Simulation summary

r2SCAN on r2SCAN+rVV10 geometries predicts that a surface Ru atom (bonded to 9 Ru, and to N and Ti of the adsorbate; 0.2 Å above the adsorbate-free surface's top heavy atom) beside intact adsorbed Ti(NMe2)4 on pristine Ru(0001) (surface concentration Γ = 0.99 nm⁻²) has an initial-state Bader charge of Ru (no core hole) of -0.01 e and a QTAIM charge of Ru in the presence of the core hole, including the hole's charge of -0.27 e.
r2SCAN on r2SCAN+rVV10 geometries gives a surface Ru atom (bonded to H, 6 Al and 4 Ru, and to C of the adsorbate; 0.1 Å above the adsorbate-free surface's top heavy atom) beside reacted AlMe2(OiPr) (split into C4H10AlO (on Al and Ru) and CH3 (on Ru)) on clean RuAl(110) surface (surface concentration Γ = 1.00 nm⁻²) (remark: other products may be lower) an initial-state Bader charge of Ru (no core hole) of -1.62 e and a QTAIM charge of Ru in the presence of the core hole, including the hole's charge of -1.48 e.